CuAuCrO₅ (C2/m) | r2SCAN+U | enthalpy of formation -0.94 eV per atom
Ca2NiZn2P3 (P63/mmc) | r2SCAN | enthalpy of formation -0.90 eV per atom
Ag₂Bi₂O₃ (P1̄) | r2SCAN+rVV10 | enthalpy of formation -0.89 eV per atom
Sb₂F₅ (Cmmm) | r2SCAN+rVV10 | enthalpy of formation -2.06 eV per atom
Co₃Pd₅ (P4/mmm) | r2SCAN | enthalpy of formation -0.03 eV per atom
Sb₃SeS₃ (P1̄) | r2SCAN+rVV10 | enthalpy of formation -0.20 eV per atom
Y₂Fe₃RhGe₄ (P4̄m2) | PBEsol | enthalpy of formation -0.62 eV per atom
Ba2Sb2Te5 (Pnma) | r2SCAN | enthalpy of formation -0.98 eV per atom
AlSbO₃ (Pcca) | r2SCAN+rVV10 | enthalpy of formation -2.33 eV per atom
ferric selenide (P3̄m1) | r2SCAN | enthalpy of formation -0.31 eV per atom
LaGa₂P₃ (P3m1) | r2SCAN+rVV10 | enthalpy of formation -0.87 eV per atom
Tl2Ba2GeSe5 (I4/mcm) | r2SCAN | enthalpy of formation -1.19 eV per atom
Li₂Mg₄BeSe₆ (I4̄) | HSEsol | enthalpy of formation -1.22 eV per atom
MgRu2Se5 (Cmc21) | r2SCAN+rVV10 | enthalpy of formation -0.51 eV per atom
PtSnO (P1̄) | r2SCAN+rVV10 | enthalpy of formation -1.13 eV per atom
YSbSe₄ (Pc) | HSE06+D3 | enthalpy of formation -1.07 eV per atom
Be₂CoAl₃O₈ (P2₁/c), spin-unpolarized | r2SCAN+U | enthalpy of formation -2.93 eV per atom
SrLaFeTaO₆ (Pc) | r2SCAN+U | enthalpy of formation -3.16 eV per atom
Hf6Zr2C (R-3m) | r2SCAN | enthalpy of formation -0.24 eV per atom
Li₆ZnV₃O₃H₆F₂₃ (R3) | HSE06 | enthalpy of formation -2.52 eV per atom
Mo₆AgC (I4mm) | r2SCAN | enthalpy of formation 0.29 eV per atom
BaLa₅Ga₃ (Pnma) | r2SCAN | enthalpy of formation -0.43 eV per atom
AlSnN (Pmn21) | r2SCAN+rVV10 | enthalpy of formation -0.94 eV per atom
CoAgGe (P2₁/c) | r2SCAN | enthalpy of formation 0.01 eV per atom